Simulation summary

Formula, Space group, System, Theory, Remark, Result
outward diffusion of H at the Al-terminated Al3Ta(110) surface, -, "1.4 H atoms/nm², from its most stable site 2.15 to 5 Å deep to that up to 2.15 Å deep, no tunneling", BEEF-vdW + harmonic transition-state theory on rescaled rev-vdW-DF2 geometries and vibrations, not checked against measurements, log₁₀(k/s⁻¹) at 200 °C 9.2; log₁₀(k/s⁻¹) at 300 °C 9.9; log₁₀(k/s⁻¹) at 400 °C 10.3
bare Ir(111), -, "band of the umbrella of CH3 bonded to C (2 modes per cell) at the reacting site after the step ZnEt2 → ZnEt* + Et*, 1.0 nm² cell", GGA-PBEsol, not checked against measurements; the product may have lower forms, IIR per cell (E ⊥ surface) 2.2 km/mol
"a 3-atom Sb cluster on bare Ge(100), with buckled dimers (p(2×2))", -, "lowest form found, unreacted with the surface", r²SCAN+rVV10, this method missed its lab check; may include a change of the surface itself; the intact adatom is only metastable, cluster binding energy per atom vs. separated adatoms on the surface (positive = bound) 0.40 eV; energy cost of splitting off one atom as an isolated adatom -0.04 eV
β-Si3N4(0001) with 6.0 × 10¹⁴ NH2/cm² and 6.0 × 10¹⁴ NH/cm², -, "etch step (*N)2(*NH)Si(OCH3) + HCl(g) → (*N)2(*NH)SiCl + CH3OH(g) (HCl replacing OCH3), A_cell = 1.50 nm²", HSE06-D3(BJ)//r²SCAN+rVV10, the saddle may be that of another motion, "calculated electronic band gap of the thin slab in the transition structure, with surface states included 3.71 eV"
"hydroxylated monoclinic HfO2(-111), with 2.3 terminal OH and 2.3 bridging OH per nm²", -, "reaction O-AlMe2* + H2O → O-AlMe(OH)* + CH4 (co-reactant's ligand exchange; following O-H* + AlMe3 → O-AlMe2* + CH4; the grafted Al is bonded to one O and one OH of the surface), 1.31 nm² cell", RPBE//r²SCAN+rVV10, r2SCAN+rVV10 missed its lab check on barriers; a higher saddle may lie on the way; the barrier may be largely the molecule's release from another site, activation energy from the adsorbed state 0.85 eV; ETS relative to the separated reactants 0.15 eV; reverse barrier from the adsorbed products 2.14 eV
In2O3 (Ia-3) with F on 1.04% of the O sites (4.8×10²⁰ cm⁻³), -, "periodic array of neutral dopants, at the undoped r2SCAN lattice, no spin-orbit coupling", TASK on r²SCAN geometries, not checked against measurements, Fermi level relative to the conduction band minimum in the rigid-band model of the undoped host with the same number of electrons 0.758 eV; D(EF) for rigid bands of the pure host at matched electron density 1.1e+21 per eV per cm³
reduced-density amorphous InGaZnO4 (ρ = 4.75 g cm⁻³), -, "O atom (bonded to 1 In, 1 Ga and 1 Zn; 3.84 Å from the defect) at an O vacancy holding one H (charge -1; as H on metal; the missing O was bonded to 2 In, 1 Ga and 1 Zn; nearest metals In at 1.7 Å, Ga at 2.0 Å, In at 2.4 Å, Zn at 2.7 Å and Zn at 3.4 Å)", HSE06 on r²SCAN geometries, "such values missed their lab check; a learned potential made the glass; it may ionize in a larger cell; metals trap two of the electrons, and in HSE06 such forms are almost never as stable as charge +1", NQCC C_Q for ¹⁷O 4.92 MHz
non-crystalline In-Ga oxide of metal composition In:Ga = 1:2, -, "Ga atom (neighbours O at 1.83, 1.87, 1.89 and 2.24 Å; H at 1.72 Å; nearest metal Ga at 2.85 Å; 1.72 Å from the defect) at an O vacancy holding one H (charge -1; as H on metal; the missing O was bonded to 1 In and 3 Ga; nearest metals Ga at 1.7 Å, Ga at 1.9 Å, Ga at 2.2 Å, In at 2.5 Å and Ga at 3.4 Å)", HSE06 on r²SCAN geometries, "such values missed their lab check; a learned potential made the glass; it may ionize in a larger cell; metals trap two of the electrons, and in HSE06 such forms are almost never as stable as charge +1", nuclear quadrupole coupling constant C_Q of ⁷¹Ga -30.4 MHz; ηQ 0.34
wurtzite AlN, P63mc, "Hf on Al's site next to Ti on Al's site, charge 0, spin 1, about C1 symmetry", r²SCAN on HSE06 geometries, -, net spin magnetization summed over all Al sites 0.18 electrons; net spin magnetization summed over all Hf sites 0.28 electrons; net spin magnetization summed over all N sites 0.35 electrons; net spin magnetization summed over all Ti sites 1.19 electrons
non-crystalline In-Zn oxide of metal composition In:Zn = 1:3, -, "O atom (bonded to 4 Zn; 3.24 Å from the defect) at an O vacancy with one H 2.4 Å away (charge -1; as H on metal; the missing O was bonded to 1 In and 3 Zn; the metals nearest to the vacant site are In at 1.7 Å, Zn at 1.8 Å, Zn at 2.0 Å, Zn at 2.3 Å and In at 3.3 Å)", r²SCAN, "such values missed their lab check; a learned potential made the glass; it may ionize in a larger cell; metals trap two of the electrons, and in HSE06 such forms are almost never as stable as charge +1", NQCC C_Q for ¹⁷O 2.10 MHz; ηQ 0.75
Ru, Fm-3m, "under a constant hydrostatic tension of 2 GPa, in tension along [111], other stresses relaxed, stress and strain counted from the hydrostatic state", r²SCAN, past the first instability in r2SCAN, separation of the neighboring ruthenium atoms pulled apart most under tensile loading to 20% strain 3.029 Å; separation of the neighboring ruthenium atoms pulled apart most under tensile loading to 22.5% strain 3.075 Å
cubic In2O3, -, "substitutional Te impurity at the O site (Te_O), total magnetic moment 0 μB for q = +2 and 1 μB for q = +1", DD-r²SCAN, one charge is never the lowest (negative U); the host also self-traps holes; such values missed their lab check, emission bandwidth at 0 K for hole capture by a center of charge +1 0.47 eV
clean rutile-SnO2(110) slab, -, "surface O atom (bonded to 2 Sn, and to Si of the adsorbate; level with the adsorbate-free surface's top heavy atom) beside reacted SiMe3Cl (split into C3H9Si (on O) and Cl (on Sn)), 0.78 nm⁻² coverage", PBEsol ΔSCF on r²SCAN+rVV10 geometries, "its lab check passed, but had no case like this; other products may be lower", "O 1s BE (vs. E_vac of the adsorbate-free surface, one-point calibration to experiment) 537.37 eV; O 1s chemical shift referenced to the substrate's own O 1s line 0.54 eV"
"B on Si's site with added H near the SiO2/Si(001) interface, model 2", -, "d_int = 2.8 Å (in Si, from interface #1)", HSE, one site in one model; one charge is only metastable; this method missed its lab check, "E(-1/-2) − EV, with EV of Si 1.57 eV"
clean (0001)-oriented α-Al2O3 surface, -, "F atom (bonded to Al of the surface) of intact adsorbed SF4, 0.73 nm⁻² coverage", PBEsol ΔSCF on r²SCAN+rVV10 geometries, "its lab check passed, but had no case like this; partly dissociated, with a bond stretched by over 18%; at best metastable, as a reacted form is lower; less sure, as electrons probably drifted into a level that the hole pulls down", "F 1s BE (vs. E_vac of the adsorbate-free surface, one-point calibration to experiment) 690.83 eV"
InP, F-43m, "ordered alloy with Al substituting for 1 of 8 In atoms, neutral In7AlP8 supercell, space group F-43m, (111)[11-2] shear, all other stress components relaxed", RPBE, -, true stress in shear at 42% strain 4.50 GPa
Si, -, "Au substitutional neighboring an In substitutional (Au_Si–In_Si), charge +1, spin 1/2, about Cs symmetry, nucleus: In with 3 Si at 2.54 to 2.55 Å and 1 Au at 2.73 Å, part of the defect, 4.03 Å from the atom with the most spin", HSE, the isotropic part lacks core polarization, ¹¹⁵In isotropic hyperfine constant -68.5 MHz; axial hyperfine parameter b for indium-115 (with A∥ = a + 2b) 12.5 MHz
interstitial H in non-crystalline In-Mg oxide of metal ratio In:Mg = 5:1, -, mean value over the sites, r²SCAN, "a learned potential made the glass; probably too shallow; leaves out levels buried in the valence band, so may be too shallow", "filled Kohn-Sham level of H relative to the conduction band minimum, charge -1 -0.85 eV"
"gaseous InC8H18NO, the monomer of In2(C6H12NO)2(Me)4 (C6H12NO has SMILES CC([O-])=NC(C)(C)C)", -, "from the crystal with space group P-1, hypothetical packing copied from the Al analogue", rev-vdW-DF2, -, lowest harmonic vibrational wavenumber 31 cm⁻¹
substitutional Ga on the Si site near the interface of Si3N4 on the polar faces of Al0.25Ga0.75N, -, "within amorphous Si3N4, 1.9 Å from interface 1 (Al0.25Ga0.75N (0001), metal face, against Si3N4), 4 N neighbours at the site", HSE, one site in one model; a metastable level; includes a wider rearrangement of the stack; involves a charge at which the stack's own anions bond to each other; the defect moves or rebonds away from this site; this method missed its lab check, defect transition level (+1/0) above EV of Al0.25Ga0.75N 2.16 eV; distance below the Al0.25Ga0.75N CBM of the Fermi level at which charge states +1 and 0 have equal formation energy 1.56 eV; +1/0 trap level above the valence band edge of amorphous Si3N4 1.50 eV; (+1/0) charge transition level below the CBM of amorphous Si3N4 2.94 eV
elementary step HI* → H* + I* over the silicon-terminated (112) facet of tetragonal WSi2 with fluorine preadsorbed at 14.5 atoms nm⁻², -, slab cell with a surface area of 1.24 nm², harmonic transition-state theory on RPBE//rev-vdW-DF2, "the surface itself rearranges; the layer rearranges into a lower form than its reference; the layer has a lower arrangement that the search missed; counts from the reactant's rearranged layer; the top may be too high, as its layer is in a higher form than the reactant's; may include a further rebuilding of the surface", log₁₀ of the forward rate constant kf (s⁻¹) at 200 °C -2.0; log₁₀ of the forward rate constant kf (s⁻¹) at 300 °C 0.4; log₁₀ of the forward rate constant kf (s⁻¹) at 400 °C 2.1
sublimation 1/2 Y2(OtBu)2(C5H5)4(s) → YC14H19O(g), -, "hypothetical P21/c molecular crystal with 2 formula units in the primitive cell, packing taken from the Er analog", r²SCAN-D4//rev-vdW-DF2, the same calculation in rev-vdW-DF2 missed its lab check on differences between like compounds, "ΔE_sub (static, no vibrations) 172.4 kJ mol⁻¹; sublimation enthalpy ΔH_sub at 298 K 163.4 kJ mol⁻¹"
TS3 structure on the aqueous-phase pathway for Si–O scission of Si(OSiH3)F2-OSiH3 (a molecular model of SiO2) by the HF2⁻ anion, -, "4 further explicit waters, etchant at 1 mol/L, associative path; at this point: H transfer", B3LYP-D4/C-PCM, -, r(Si–O_leaving) 1.857 Å; magnitude of the imaginary wavenumber 486 cm⁻¹
"near-interface O vacancy with both H and F added, for a-HfO2 on a-SiO2", -, "depth in a-HfO2 = 0.3 Å, relative to interface 1", TASK, one site in one model; a metastable level in HSE06; the same calculation in HSE06 missed its lab check, +2/+1 trap level above the valence band edge of amorphous HfO2 4.13 eV; -1/-2 trap level above the valence band edge of amorphous HfO2 3.93 eV
ScF3(100) surface at a six-coordinate site, -, "ligand transfer F* + AlCl(CH3)2 → CH3* + AlFCl(CH3), which hands CH3 to a top Sc atom (originally bonded to 6 F), 1.62 nm² slab cell", rev-vdW-DF2//r²SCAN+rVV10, not checked against measurements, E_ads of the reactant prior to reaction (more negative = stronger binding) -1.84 eV; reaction energy from the separated reactants to the separated products 0.70 eV; energy of the adsorbed product state with respect to the separated reactants -1.72 eV; desorption energy of the gaseous reaction product 2.42 eV
parallel bilayer of CdI2-type ZnCl2 on HfS2 with its upper layer shifted 1/6 of the cell's long diagonal from AbC CaB stacking, -, "lateral sites named A, B, C from below, anions in upper case, cations in lower case, layers strained to a common in-plane lattice, AbC AbC at 1/3", r²SCAN+rVV10, not checked against measurements, E − E(AbC AbC) 37.11 meV per unit cell; interlayer distance between facing atomic planes 3.403 Å; ΔV (top vacuum − bottom vacuum) 85.5 mV
GaAlAs2 (P-4m2) at a substitutional Si doping level of 1.4×10²¹/cm³ (12.5% of Ga positions), -, "ordered alloy, periodic dopants in charge state q = 0, undoped lattice parameters from r2SCAN, w/o SOC", TASK on r²SCAN geometries, not checked against measurements; the sampled k-points may miss some valleys, EF − EC (undoped host with the same number of electrons in jellium) 0.587 eV
polar α-In2Se3-type monolayer In2S3 carrying a GaSe-type InS monolayer on top, -, "1×1 InS (GaSe type) cell on 1×1 polar-layer cell, polar layer strained to fit, P pointing away from InS, which is on the polar layer's sixfold side", r²SCAN+rVV10, not checked against measurements, "layer-layer binding energy 15.51 meV/Å^2; interlayer distance between facing atomic planes 2.980 Å; electrostatic potential jump across the slab, top minus bottom vacuum -1.585 V; electron transfer from the polar layer to GaSe-type InS -1.35 ×10¹² cm⁻²"
amorphous In-Ga oxide (In:Ga = 3:1), -, "O atom (bonded to 2 In and 1 Ga; 3.48 Å from the defect) at an O vacancy holding one H (charge +1; as H on metal; the missing O was bonded to 4 In; nearest metals In at 2.0 Å, In at 2.2 Å, In at 2.4 Å, In at 2.6 Å and In at 3.3 Å)", HSE06 on r²SCAN geometries, such values missed their lab check; a learned potential made the glass, NQCC C_Q for ¹⁷O 5.65 MHz
ZnO, -, "substitutional N impurity at the O site neighboring a substitutional Na impurity at the Zn site (N_O–Na_Zn), charge +4, C1 symmetry, local vibrational mode: the 3rd highest of 5 found about its light atoms", RPBE at r²SCAN's lattice, "its lab check passed, but had no case like this; further local modes may be missing", harmonic vibrational wavenumber 805 cm⁻¹
"hydroxylated α-cristobalite SiO2(101) (single silanols, 4.9 OH/nm²)", -, "Zn atom (bonded to 2 O of the surface) of the adsorbed product of the step O-ZnCl* + H → O-Zn* + HCl (earlier: ZnCl2 binds at O-H and loses Cl as HCl), 0.61 nm⁻² coverage", PBEsol ΔSCF on r²SCAN+rVV10 geometries, not checked against measurements; the product may have lower forms; about the mean of a spin-split line, "Zn 2p3/2 XPS peak shift in binding energy, referenced to Zn with 2 bonded Cl neighbours in ZnCl2 vapour -2.22 eV"
monoclinic ZrO2, P21/c, "substitutional La impurity at the Zr site neighboring the H interstitial (La_Zr–H_i), charge -1, spin 1/2, about C1 symmetry, nucleus: Zr with 7 O at 2.06 to 2.28 Å, 3.58 Å from the atom with the most spin", PBEsol on HSE06 geometries, this charge is never the stable one, Voronoi spin population of the atom 0.020 electrons